Simulation summary

the Si36F8O68 model of FSG (SiOF) containing 7 atom % F (over 5 supercells of 112 atoms each) was studied in r²SCAN+rVV10 (remark: the glass is a bond-switching model), where its density equals 2.19 g/cm³. Within rev-vdW-DF2//r²SCAN+rVV10, the reaction N-H* + Ru(EtCp)2 → N-Ru(EtCp)* + EtCpH (Ru(EtCp)2 = bis(ethylcyclopentadienyl)ruthenium) at a full inhibitor layer of methanesulfonic acid (bound by MeSO3H + NH2* → CH3SO3* + NH3; 3.4 per nm²), less one molecule per cell, on amorphous Si3N4 with 4.3 NH2 and 4.3 NH per nm² (1.16 nm² cell) (remark: not checked against measurements; its edge-sharing tetrahedra may be unusually reactive; one patch of a glass that a learned potential made; the slab has a lower form) is found to have a final-state energy with products adsorbed, relative to reactants at infinite separation of 1.25 eV. Within r²SCAN+rVV10//rev-vdW-DF2, Ru(cyclo[C(CHCH3)CHCHCHCH])(EtCp) adsorbed on Ru(0001) (remark: the same calculation in rev-vdW-DF2 missed its lab check) is found to have an E_form (ref. Ru(s), CH4(g), H2(g)) of 12.53 eV. The reaction SiH3* → SiH2* + H* (decomposition of an adsorbed fragment; the group's H moves to a surface Si atom that is three or more bonds from its site, and its Si atom bonds to a surface Si atom that is bonded to its site) at the two atoms of one dimer (Si-SiH3 and Si-H) on otherwise clean Si(001)-2×1, with one C atom in the nearest like top site that isn't bonded to the site (2.36 nm² cell) was studied in r²SCAN+rVV10 (remark: a bare dimer is flat rather than buckled in some state; other bonds change too; the product isn't quite the equation's), where its ZPE(final state) − ZPE(initial state) equals -0.01 eV. Within HISS, Cl at an interstitial site in amorphous In-Ga oxide (In:Ga = 3:1 at. ratio) (position occupied in the -1 charge state by chloride, with In–Cl bond distances of 2.56 and 2.63 Å, ε_F at the CBM, Cl chemical potential taken from ½Cl2) (remark: a learned potential made the glass; not checked against measurements; one site in one model) is found to have a ΔE_f (charge -1) of -0.46 eV. Within ωB97M-V without VV10//ωB97X-D3(BJ), gaseous RuH(PF3) (name: hydrido(trifluorophosphine)ruthenium) is found to have a molecular dipole moment of 4.16 D. a free-standing (112) film of 16 cation layers cut from tetragonal (P42/nmc) HfO2 (indexed on a 3.6 × 3.6 × 5.2 Å cell, bare, held to its symmetry) was studied in r²SCAN+rVV10 (remark: not checked against measurements), where its ΔE_bulk of the parent phase relative to the m-phase (P21/c) equals 127.8 meV per cation. V at the Cu/β-Si3N4 coincidence phase boundary, (111) plane of Cu against (0001) plane of β-Si3N4 (Γ = 1/0.50 atoms/nm², 9:1 interface supercell, twisted by 0°, Si3N4 lattice strained -0.3% and -0.3%) was studied in r2SCAN meta-GGA (remark: not checked against measurements; an idealized interface, with no sites tried inside the Si3N4; the fracture surfaces are metastable; the conductor would break within itself first), where its surface segregation energy E_seg^surf relative to substitution in bulk Cu, solute on the Cu fracture surface (negative if bound) equals 0.01 eV. Within DFT (PBEsol), Sc:Hf0.5Zr0.5O2 in the antipolar Pbca phase, 6.25 cation% Sc, with compensating V_O on 1.56% of O sites (lattice-matched to the polar phase's (111) plane under -1% biaxial strain, own minimum-energy orientation, cation disorder from a single Hf15Zr15Sc2O63 SQS) (remark: not checked against measurements) is found to have a computed band gap E_g (counting any defect levels) of 3.56 eV. Within r2SCAN meta-GGA, a Ga atom (bonded to 4 O; 3.46 Å from the defect) at interstitial H (charge +1; as a hydroxyl; nearest metals In at 2.5 Å, In at 2.7 Å, In at 2.7 Å, Zn at 2.7 Å and Ga at 2.7 Å) in a-InGaZnO4 cooled at a rate of 3 × 10¹² K/s (remark: such values missed their lab check; a learned potential made the glass) is found to have a NQCC C_Q for Ga-71 of 9.5 MHz and an electric-field-gradient (EFG) asymmetry η of 0.20. Within r²SCAN+rVV10, the reaction Hf(NMe2)4 → C8H23HfN4* + H* (by C-H scission; Hf(NMe2)4 = tetrakis(dimethylamido)hafnium) at a full inhibitor layer of bis(dimethylamino)dimethylsilane (bound by SiMe2(NMe2)2 → SiC6H17N2* + ½ H2; 2.0 per nm²), less one molecule per cell, on bare molybdenum(110) (A = 1.54 nm² per cell) (remark: not checked against measurements; the inhibitors move aside, over an unknown barrier) is found to have a final-state energy with products adsorbed, relative to reactants at infinite separation of -2.08 eV. Within r2SCAN meta-GGA, a carbon-on-arsenic substitution in zinc blende aluminium arsenide [F-43m] (in the q = -1 charge state) (remark: such values missed their lab check) is found to have an As 3d core-electron binding energy shift ΔCEBE referenced to defect-free bulk (initial-state model, mean of 11 atoms at a distance of 3.9 Å from the defect centre) of -0.34 eV. Within rev-vdW-DF2, an adsorbed aluminum cluster of 6 atoms on clean α-Al2O3(0001) (lowest-lying isomer found, unreacted with the support) (remark: the same calculation in r2SCAN+rVV10 missed its lab check; a cluster changed between flat and heaped in this method; the flat form isn't level) is found to have an energy per atom to break the cluster up completely into isolated adatoms on the surface of 0.39 eV, a detachment energy of one atom to an isolated adatom of 0.47 eV, a per-atom energy with the bulk metal as zero of 0.33 eV, an average binding energy per atom of the supported cluster, free-atom reference (positive = bound) of 3.02 eV, a fragmentation energy into adsorbed clusters of 4 and 2 atoms of 1.16 eV and a fragmentation energy into adsorbed clusters of 3 and 3 atoms of 1.22 eV. Within LAK on r²SCAN geometries, a Ga atom (bonded to 4 O; 3.10 Å from the defect) at interstitial H (charge -1; as a hydroxyl; nearest metals Ga at 2.4 Å, Zn at 2.5 Å, Zn at 2.5 Å, Zn at 2.6 Å and Zn at 3.0 Å) in amorphous Ga-Zn mixed oxide with a molar Ga-to-Zn ratio of 1:2 (remark: such values missed their lab check; a learned potential made the glass; it may ionize in a larger cell; metals trap two of the electrons, and in HSE06 such forms are almost never as stable as charge +1) is found to have a NQCC C_Q for Ga-71 of 20.6 MHz. A native molybdenum interstitial in MoAl5 [R-3c] was studied in RPBE + transition-state theory with r²SCAN vibrations (remark: the same calculation in r2SCAN missed its lab check on diffusion in compounds; its lowest form is Mo on Al's site plus Al interstitial; a lower path may exist), where its log₁₀ of the defect's own diffusivity parallel to c (cm²/s, not multiplied by defect concentration) at 300 °C equals -8.6. Within rev-vdW-DF2//r²SCAN+rVV10, MoF6 adsorbed on a full inhibitor layer of butanethiol (bound by BuSH → C4H9* + S* + ½ H2; 2.7 per nm²), less one molecule per cell, on bare tungsten(110) (A = 1.48 nm² per cell) (remark: not checked against measurements) is found to have a non-dissociative adsorption energy (negative if bound) of -2.70 eV.